Computed values

formula	case	method	TS distance between the H and Ge atoms that become bonded [angstrom]	TS bond length of the C–H bond that is cleaved [angstrom]	TS bond length of the shorter of the two Ge–C bonds that are cleaved [angstrom]	TS bond length of the longer of the two Ge–C bonds that are cleaved [angstrom]	lower bound on the magnitude of the imaginary frequency at the transition state [cm^-1]
otherwise bare Ge(001)-(2×1)	reaction C(CH3)3* → H* + CH2C(CH3)2(g) (β-hydride elimination; the group's β H atom goes to a surface Ge atom that is two bonds from its site) at the two atoms of one dimer (Ge-C(CH3)3 and Ge-H), 2.56 nm² cell	r²SCAN+rVV10	1.63	1.88	2.34	3.08	595